Formula; Space group; System; Method; Average distance from each atom to its closest neighbor [angstrom]; Shortest Al–neighbor distance in the first coordination shell [angstrom]; Longest Al–X distance (X = first-shell neighbor) [angstrom]
Al; Fm-3m; +2% biaxial strain parallel to (001), zero out-of-plane strain; GGA-PBEsol; 2.867; 2.867; 2.896